DFT results

triclinic CuCd3InS5 (P1)
functional: HSE06 hybrid DFT
calculated band gap: 1.4 eV

orthorhombic BiRhO3 (Cmcm)
functional: HSE06 hybrid DFT
formation energy: -1.0 eV/atom

ZnGe2Te (P-3m1)
functional: r2SCAN meta-GGA
density: 5.38 g/cm³
cohesive energy: 2.92 eV/atom
states at Fermi level: 0.50 per eV per atom

monoclinic MnAl7Nb8O31F (Pm)
functional: r2SCAN meta-GGA
remark: the magnetic order is undecided
largest atomic moment: 3.85 μB

VMn8Si2B9 (Cmcm)
functional: r2SCAN meta-GGA
remark: the magnetic order is undecided
magnetic moment: 0.0 μB/atom

tetragonal Ca4Sb2Te (I-42d)
functional: r²SCAN+rVV10
volume: 30 Å³/atom

trigonal AlZrTe2 (P-3m1), (0001) face
functional: r2SCAN meta-GGA
surface energy: 0.1 J/m2

AuZnAl (F-43m), (111) surface
functional: r2SCAN meta-GGA
surface energy: 0.9 J/m2